Calculated properties

| crystal | space group | case | method | result |
|---|---|---|---|---|
| TlSc₄Se₃ | #166 | (01-15) surface plane | DFT (r2SCAN) | surface energy 0.72 J/m2 |
| antiperovskite Ba₃SnO | #221 | - | r²SCAN+rVV10 | density 5.65 g/cm³; energy above competing phases -69 meV/atom; cohesive energy 4.27 eV/atom; states at Fermi level 0.02 per eV per atom |
| ordered Bi₂Te₂.₅Se₀.₅ | #12 | - | r²SCAN+rVV10 | energy of formation -0.20 eV/atom |
| BaWN₃ | #14 | - | DFT (r2SCAN) | volume 16.8 Å³/atom |